DFT results

Calculations on Ag9Ga2Sn16 (Cm) (large pair separation) with r²SCAN yield a shortest Ga···Ga pair distance d_min of 4.500 Å.
Calculations on the IrCo(001) surface (I4_1/amd) (7.4 Å thin film) with HSE06 (remark: doubtful: it includes the strain energy of another functional's geometry) yield a surface energy γ of 2.4 J/m^2.
Calculations on MgBrAt (C2/m) with rVV10 (remark: without LO-TO splitting) yield a highest optical phonon frequency at Γ of 256 cm^-1.
Calculations on WPt14Pd (P4/mmm) with LDA (VWN) yield a N(E) within ~0.4 eV of E_F of 1.224 states/eV per atom.